DFT results

## glassy TiO2, reaction Ti-O + H2S → Ti-SH + H-O of one molecule with one Ti-O bond, at one 2.08 Å bond picked for a low transition state and for a low product, with the attacked Ti bonded to 5 O, and the leaving O to 2 Ti at an angle of 143° to the bond
r2SCAN+rVV10 results
remark: not checked against measurements; a learned potential made the glass; other bonds change too; the search is unsure in glasses with a metal; includes a lasting rearrangement of the glass
E(pre-reaction complex) − E(empty glass) − E(free molecule): 0.32 eV

## reactant complex of the gas-phase abstraction Rh(EtCp)(cod) + OH → Rh(cyclo[CH2CH2CHCHCH2CHCHCH])(EtCp) + H2O, doublet; cod: 1,5-cyclooctadiene
ωB97X-D3(BJ) results
molar entropy at 298 K and 1 bar referenced to the isolated reactants: -139.1 J/(mol K)
r_Rh–O (extra reactant–reactant bond): 2.26 Å
Rh–O Mayer BO (additional inter-reactant bond): 0.64
Hirshfeld partial charge summed over the first reactant's atoms: 0.35 e
net spin population on the first reactant fragment: 0.74